Simulation summary

At the r2SCAN+rVV10 with HSE06 band edges level, interstitial Mo (Mo(i)) in Al2SbAs [P-4m2, no. 115] (ordered alloy) (remark: a lower state may be missing; a further charge may be stable; a charge may not be stable) shows a highest stable charge of 2 e.
According to DD-RSH-CAM, Sn on the S site (SnS) in Zn4SeS3 [P-43m, no. 215] (ordered alloy) (remark: a further charge may be stable) has a highest stable charge of 4 e and a lowest stable charge of -2 e.
At the DD-RSH-CAM level, interstitial Ag in HfZrO4 [P21] (an ordered alloy) (remark: a further charge may be stable; a lower state may be missing; the carriers may be the host's own; this method missed its lab check) shows a highest stable charge of 3 e and a lowest stable charge of -1 e.
According to DFT-HSE06, Re on the Cd site (ReCd) in zinc-blende cadmium sulfide [F-43m, no. 216] has a highest stable charge of 3 e and a lowest stable charge of 0.00 e.
According to DD-RSH-CAM, Sr on Al's site in InAlP2 [P-4m2] (remark: a further charge may be stable; this method missed its lab check) has a highest stable charge of 0.00 e and a lowest stable charge of -1 e.
According to DFT-HSE06, O on the P site (OP) in InAl3P4 [P-43m, no. 215] (ordered alloy) (remark: this method missed its lab check) has a highest stable charge of 1 e and a lowest stable charge of -1 e.
According to r2SCAN+rVV10 with HSE06 band edges, As on Al's site in GaAlSb2 [P-4m2] (an ordered alloy) (remark: a charge may not be stable) has a highest stable charge of 2 e.
At the DD-RSH-CAM level, As on the La site (AsLa) in rhombohedral perovskite lanthanum aluminate shows a highest stable charge of 2 e and a lowest stable charge of -2 e.
According to r2SCAN with HSE06 band edges, Bi on the Y site (BiY) in YAG (YAG) (remark: a further charge may be stable) has a highest stable charge of 2 e and a lowest stable charge of 0.00 e.
At the r2SCAN+rVV10 with HSE06 band edges level, Hf on Sb's site in stibnite Sb2S3 [Pnma] (on the 4c site with 5 S neighbours at a mean 2.70 Å) (remark: a further charge may be stable; this method missed its lab check) shows a highest stable charge of 1 e and a lowest stable charge of -1 e.
At the r2SCAN with HSE06 band edges level, Ti on the Zn site (TiZn) in zinc orthostannate [P4_122, no. 91] (4a site, CN = 6 (O), d_avg = 2.13 Å) (remark: a further charge may be stable; this method missed its lab check) shows a highest stable charge of 2 e.
At the r2SCAN with HSE06 band edges level, Gd on the Ta site (GdTa) in LiNbO3-type lithium tantalate (remark: a further charge may be stable) shows a highest stable charge of 2 e and a lowest stable charge of -2 e.
According to DFT-HSE06, Ca on the Ga site (CaGa) in Ga7AlAs8 [F-43m, no. 216] (ordered alloy, 24g Wyckoff site, 4-fold As coordination, average bond length 2.46 Å) (remark: not checked against measurements) has a highest stable charge of 0.00 e and a lowest stable charge of -1 e.
According to DFT-HSE06, interstitial Li (Li(i)) in alpha-bismuth telluride (remark: a lower state may be missing; this method missed its lab check) has a highest stable charge of 1 e and a lowest stable charge of 0.00 e.
According to DFT-HSE06, Te on the As site (TeAs) in Al4Sb3As [P-43m, no. 215] (ordered alloy) (remark: a further charge may be stable; this method missed its lab check) has a highest stable charge of 1 e and a lowest stable charge of 0.00 e.
At the DD-RSH-CAM level, Re on Al's site in GaAl7N8 [Cm] (an ordered alloy, on the 4b site with 4 N neighbours at a mean 1.89 Å) shows a highest stable charge of 4 e.
At the r2SCAN with HSE06 band edges level, Ce on the Al site (CeAl) in Ga3AlP4 [P-43m, no. 215] (ordered alloy) (remark: not checked against measurements) shows a highest stable charge of 1 e and a lowest stable charge of 0.00 e.
At the DFT-HSE06 level, Fe on Si's site in diamond cubic Si [Fd-3m] (remark: this method missed its lab check) shows a highest stable charge of 1 e.
According to DFT-HSE06, interstitial Fe (Fe(i)) in MgZn7Se8 [F-43m, no. 216] (ordered alloy) (remark: a lower state may be missing; a further charge may be stable; this method missed its lab check) has a highest stable charge of 2 e and a lowest stable charge of 0.00 e.
At the DD-RSH-CAM level, vanadium on the Y site in rhombohedral yttrium oxyfluoride (remark: this method missed its lab check) shows a highest stable charge of 2 e.
According to DFT-HSE06, interstitial Au in ZrSiO4 [I41/amd] (remark: a lower state may be missing; the carriers may be the host's own; a further charge may be stable; this method missed its lab check) has a highest stable charge of 3 e.
According to DFT-HSE06, Ti on Ta's site in B-Ta2O5 [C2/c] (remark: this method missed its lab check) has a highest stable charge of 1 e and a lowest stable charge of -2 e.
According to r2SCAN+rVV10 with HSE06 band edges, Cr on the Sb site (CrSb) in BiSbTe3 [P2/m, no. 10] (ordered alloy) (remark: a charge may not be stable; this method missed its lab check) has a highest stable charge of 0.00 e and a lowest stable charge of -1 e.
According to DD-RSH-CAM, interstitial Zn (Zn(i)) in rhombohedral bismuth selenide (remark: a further charge may be stable; a lower state may be missing; this method missed its lab check) has a highest stable charge of 2 e and a lowest stable charge of 0.00 e.
According to DFT-HSE06, interstitial Fe (Fe(i)) in zinc telluride (remark: a lower state may be missing; a charge may not be stable; this method missed its lab check) has a highest stable charge of 2 e.
At the DD-RSH-CAM level, Nb on the Ba site (NbBa) in rhombohedral barium titanate (remark: a further charge may be stable) shows a highest stable charge of 3 e and a lowest stable charge of 0.00 e.
At the r2SCAN+rVV10 with HSE06 band edges level, interstitial Co (Co(i)) in MgZnSe2 [P-4m2, no. 115] (ordered alloy) (remark: a lower state may be missing) shows a highest stable charge of 2 e and a lowest stable charge of 0.00 e.
According to DD-RSH-CAM, W on the Al site (WAl) in luzonite Ga3AlAs4 [P-43m, no. 215] (ordered alloy) has a highest stable charge of 1 e and a lowest stable charge of -1 e.
According to DD-RSH-CAM, Pd on the Sc site (PdSc) in ScAl7N8 [Cm, no. 8] (ordered alloy) (remark: a charge may not be stable; the carriers may be the host's own) has a highest stable charge of 3 e.
According to DD-RSH-CAM, K on Si's site in beta-Si3N4 [P63/m] (remark: a further charge may be stable) has a highest stable charge of 1 e.
At the r2SCAN with HSE06 band edges level, Co on the Al site (CoAl) in InAl3As4 [P-43m, no. 215] (ordered alloy) (remark: this method missed its lab check) shows a highest stable charge of 1 e.
According to DFT-HSE06, S on the O site (SO) in magnesium aluminate spinel (remark: a further charge may be stable) has a highest stable charge of 4 e and a lowest stable charge of 0.00 e.